Crystal, Case, Theory, Remark, Smallest of the three pseudocubic lattice parameters [angstrom], Intermediate edge length of the pseudocubic cell [angstrom], Longest pseudocubic lattice constant [angstrom]
ZrO2:Sm (6.25 cat%) in the monoclinic P21/c phase with compensating V_O on 1.56% of sites, "stress-free, one quasi-random Zr30Sm2O63 cell", r2SCAN+rVV10, not checked against measurements, 5.178, 5.236, 5.337